- monoclinic calcium titanium oxide CaTi4O8 (C2/m): r2SCAN+U electrons per atom (filled shells, Ti 3d) 2.0, band centre from the valence band top (filled shells, Ti 3d) -4.87 eV, electrons per atom (filled shells, O 2p) 5.0, band centre from the valence band top (filled shells, O 2p) -5.04 eV
- DyPdSb (P63mc): DFT (r2SCAN) (remark: 4f levels left out) theoretical band gap with spin-orbit coupling 0.00 eV
- C4H4N6O2 (P21/c): hybrid DFT (HSE06) theoretical least direct gap 2.74 eV, theoretical band gap with spin-orbit coupling 2.74 eV
- orthorhombic praseodymium lutetium selenide PrLuSe3 (Cmcm): r2SCAN+rVV10 electrons per atom (filled shells, Pr 5d) 1.8, electrons per atom (filled shells, Lu 5d) 1.9, electrons per atom (filled shells, Lu 4f) 14, band centre from the valence band top (filled shells, Lu 4f) -4.66 eV, electrons per atom (filled shells, Se 4p) 4.7, band centre from the valence band top (filled shells, Se 4p) -2.42 eV